DFT results

* Sc-Cu-Al compound ScCu<sub>2</sub>Al (Fm-3m): linear response in r2SCAN electron-phonon coupling λ 0.30
* PdAsSe (P2<sub>1</sub>3): linear response in PBEsol electron-phonon coupling λ 0.48